DFT results

- near-interface V_O plus F for SiO2 on Si(001) (interface model 3), distance from interface 1 into the amorphous SiO2: 0.4 Å: TASK (remark: one site in one model; one charge is only metastable; the passivant doesn't stay bonded at the defect; its rebonding leaves an atom further out short of a bond; its depth differs with its charge; the same calculation in HSE06 missed its lab check) trap energy E_T − E_V for the +1/0 transition, referenced to the Si valence band -0.17 eV
- a Si vacancy near the interface of HfO2/SiO2 on Si(110), 4.4 Å into the Si from interface 4, the lower (110) face of Si against SiO2, at a site bonded to 4 Si: HSE (remark: one site in one model; a nearby site is lower; a lower state of another sort isn't counted; a broken-symmetry spin state; this method missed its lab check) trap energy E_T − E_V for the +1/0 transition, referenced to the Si valence band 0.09 eV, depth of the (+1/0) transition level below the Si conduction band edge 1.03 eV, thermodynamic transition level ε(+1/0) relative to the valence band maximum of amorphous HfO2 2.66 eV, E_CBM(a-HfO2) − ε(+1/0) 2.89 eV, thermodynamic transition level ε(+1/0) relative to the valence band maximum of amorphous SiO2 3.67 eV, E_CBM(a-SiO2) − ε(+1/0) 3.80 eV
- H_i close to the Si(001)–Si4O5N2 boundary, 1.3 Å from interface 1 into the Si, q = +1: bonded to 1 N, q = -1: bonded to 1 Si: HSE (remark: one site in one model; its depth differs with its charge; this method missed its lab check) trap energy E_T − E_V for the +1/-1 transition, referenced to the Si valence band 1.05 eV, depth of the (+1/-1) transition level below the Si conduction band edge 0.08 eV, thermodynamic transition level ε(+1/-1) relative to the valence band maximum of amorphous Si4O5N2 3.55 eV, E_CBM(a-Si4O5N2) − ε(+1/-1) 2.45 eV